{"compound": "ScGaAlN3", "space_group": "No. 36", "system": "neutral scandium-site vacancy, periodic cell with 24 atoms", "method": "DFT (LDA)", "remark": "doubtful: the moment doesn't fit the electron count, so bands are partly filled on this k-mesh", "total spin magnetic moment of the cell [Bohr magnetons]": 1.897, "maximum local spin moment [Bohr magnetons]": 1.064}
{"compound": "wurtzite AlN", "system": "silver substituting for aluminum, 1 out of 36", "method": "DFT-PBEsol", "total spin magnetic moment of the cell [Bohr magnetons]": 2, "maximum local spin moment [Bohr magnetons]": 0.400}
{"compound": "ilmenite NiTiO3", "system": "bismuth substituting for titanium, Bi doping level: 12.5%", "method": "DFT-r2SCAN", "remark": "not the ground state", "total spin magnetic moment of the cell [Bohr magnetons]": 15, "maximum local spin moment [Bohr magnetons]": 1.623}
{"compound": "IrNi2", "space_group": "No. 139", "system": "platinum substituting for iridium, Pt doping level: 20%", "method": "DFT-r2SCAN", "remark": "doubtful", "total spin magnetic moment of the cell [Bohr magnetons]": 11.41, "maximum local spin moment [Bohr magnetons]": 0.847}
{"compound": "TiVMo2O10", "space_group": "No. 75", "system": "niobium substituting for molybdenum, 1 out of 4", "method": "DFT-HSE06", "total spin magnetic moment of the cell [Bohr magnetons]": 1, "maximum local spin moment [Bohr magnetons]": 0.537}
{"compound": "CaLaPTe", "space_group": "No. 160", "system": "neutral lanthanum-site vacancy, periodic cell with 28 atoms", "method": "PBEsol+SOC", "remark": "doubtful: the moment doesn't fit the electron count, so bands are partly filled on this k-mesh", "total spin magnetic moment of the cell [Bohr magnetons]": 2.064, "maximum local spin moment [Bohr magnetons]": 0.180, "maximum absolute local orbital moment [Bohr magnetons]": 0.009}
{"compound": "Cd2Zn3SSe4", "space_group": "R3m", "system": "neutral Cd vacancy (next to 4 Se), 30-atom cell", "method": "BEEF-vdW", "remark": "doubtful: the moment doesn't fit the electron count, so bands are partly filled on this k-mesh", "total spin magnetic moment of the cell [Bohr magnetons]": 0.531, "maximum local spin moment [Bohr magnetons]": 0.079}
{"compound": "Mg3NiO4", "space_group": "Cmmm", "system": "neutral Mg vacancy (site 1 of 2), 32-atom cell", "method": "DFT-r2SCAN", "total spin magnetic moment of the cell [Bohr magnetons]": 6, "maximum local spin moment [Bohr magnetons]": 1.489}